With r2SCAN+rVV10, we obtain for the reaction Hf(NMe2)4 → C8H23HfN4* + H* (by C-H scission; Hf(NMe2)4 = tetrakis(dimethylamido)hafnium) at a full inhibitor layer of butanethiol (bound by BuSH → C4H9S* + H*; 4.4 per nm²), less one molecule per cell, on unpassivated (010)-oriented NiSi (Pnma axes, with b the smallest lattice constant) (1.13 nm² surface unit cell) (remark: the inhibitors move aside, over an unknown barrier; the reference layer relaxed to a lower form; the slab has a lower form) a Bader net atomic charge of the reacting Ni at the saddle point of -0.30 e, a Bader net atomic charge of the reacting Si at the saddle point of 0.42 e, a Bader net atomic charge of the reacting C at the saddle point of 0.46 e and a Bader net atomic charge of the reacting H at the saddle point of -0.22 e.